Calculated properties

HSE gives Sr3Ca3Pb2O8 (R3m) a theoretical smallest direct band-gap energy Eg,dir of 2.43 eV and a theoretical electronic band gap Eg with SOC included of 1.43 eV.

HSE gives TlTbF4 (P3m1) (remark: 4f levels left out) a theoretical smallest direct band-gap energy Eg,dir of 5.29 eV.

HSE gives orthorhombic zinc tin nitride (Pna2_1, orthorhombic) a theoretical smallest direct band-gap energy Eg,dir of 1.36 eV and a theoretical electronic band gap Eg with SOC included of 1.36 eV.

HSE predicts that CaLaO(O2)F (Cm, monoclinic) has a theoretical smallest direct band-gap energy Eg,dir of 5.40 eV.